Formula	Symmetry	System	Method	Result
Ca2RuZn3	R-3m	Zr substituting for Ca, 1 in 8	r2SCAN	unit-cell edge length a 5.355 Å; cell parameter along the c axis 13.19 Å; average bond length at the dopant site (16 nearest neighbors) 3.133 Å; ΔV$_{atom}$/V$_{atom}$ -2.162 %
cubic Cd$_{6}$SnO$_{8}$	#225	-	HSE06	unit-cell edge length a 9.401 Å; crystal density 7.365 g/cm³; avg. NN distance r$_{NN}$ 2.224 Å; average distance between Cd and its 6 nearest neighbours 2.361 Å
monoclinic TiIr$_{2}$	#12	Fe on the Ir site (next to 7 Ir and 5 Ti), 1 in 24	r2SCAN	unit-cell edge length a 8.588 Å; length of lattice vector b 3.883 Å; cell parameter along the c axis 5.418 Å; average bond length at the dopant site (12 nearest neighbors) 2.727 Å; ΔV$_{atom}$/V$_{atom}$ -0.279 %
Ga7AlP4As4	R3m	Cd substituting for Ga (site 2 of 7), 4.76% Cd	r2SCAN	unit-cell edge length a 3.935 Å; cell parameter along the c axis 77.53 Å; average bond length at the dopant site (4 nearest neighbors) 2.573 Å; ΔV$_{atom}$/V$_{atom}$ 0.770 %
Zr2Ti2Se5Te3	P1	-	rVV10	unit-cell edge length a 6.558 Å; length of lattice vector b 7.438 Å; cell parameter along the c axis 7.440 Å
tetragonal Ca$_{2}$Pt$_{3}$CuGa$_{4}$	#115	-	r2SCAN	unit-cell edge length a 4.248 Å; cell parameter along the c axis 10.28 Å
monoclinic hafnium triselenide	#11	In on the Se site (site 2 of 3), 1 in 24	r2SCAN+D3(BJ)	unit-cell edge length a 5.323 Å; length of lattice vector b 3.713 Å; cell parameter along the c axis 9.755 Å; mean dopant–nearest-neighbour distance 2.767 Å; ΔV$_{atom}$/V$_{atom}$ 0.545 %
monoclinic Hf$_{2}$CoSn	#11	-	r2SCAN	unit-cell edge length a 5.703 Å; length of lattice vector b 3.682 Å; cell parameter along the c axis 7.742 Å; crystal density 11.43 g/cm³; avg. NN distance r$_{NN}$ 2.587 Å; lattice angle β of the conventional cell 107.1 degrees